strontium zirconium titanium oxide (Sr2ZrTiO6) [Fm-3m, cubic], fixed Ba2ZrTiO6 cell by PBE (remark: without LO-TO splitting) -> highest optical phonon frequency at Γ 755 cm^-1
barium zinc oxysulfide [Cmcm, orthorhombic], under uniaxial strain of -2% in the [100] direction by HSE06 -> calculated minimum direct energy gap 3.779 eV
Cs4HfSnCl12 [R-3m] by LDA -> lowest zone-centre optic mode frequency (negative when imaginary) 30.59 cm^-1
MnCl2, sheet by PBE (remark: without LO-TO splitting) -> highest optical phonon frequency at Γ 270 cm^-1